According to PBEsol, the (010) face of Au3 Sb2 (Ibam) (5.7 Å slab) has a work function of 4.59 eV.
According to TM, the (110) face of Ba3 Ca1 (P4/mmm) (10.1 Å slab) has a work function of 2.54 eV.
According to rMS-RPBEl, the (100) surface of Mg7In2Ga2 (C2/m) (3.4 Å film) has a work function of 3.37 eV.
According to PBEsol, the (110) surface of Nb8Ni (I4/mmm) (13.5 Å film) has a work function of 4.72 eV.
At the HSE06 level, the (110) face of Al2 Co1 Ir1 (P4/mmm) (6.2 Å slab) (remark: doubtful) shows a work function of 4.80 eV.
At the PBEsol level, the (100) surface of MoRh2 (Pnma) (7.1 Å film) shows a work function of 4.82 eV.
According to vdW-DF-C09, the (001) face of Ti1 V3 (Cmcm) (4.2 Å slab) has a work function of 3.20 eV.
According to PBEsol, a slab model of the (110) surface of In1 Y2 Zn1 (t ≈ 8 Å, outermost In atoms replaced with Ga) has a work function of 3.62 eV.
According to PBEsol, the (001) face of Ga2 Ti1 (I4$_1$/amd) (6.0 Å slab) has a work function of 4.25 eV.
At the PBEsol level, the (10$\bar{1}$0) face of Co1 W1 (P6$_3$/mmc) (8.3 Å slab) shows a work function of 4.86 eV.
According to optB86b-vdW, a slab model of the (110) surface of Ir1 Mg1 Sc2 (~9 Å thick, indexed on the ordered crystal's axes, outermost Ir replaced by Co) has a work function of 3.64 eV.
As measured, ZrSi2 (Cmcm) has a work function of 3.95 eV. At the HSE12s level, the (100) surface of ZrSi2 (Cmcm) (5.5 Å film) shows a work function of 4.47 eV.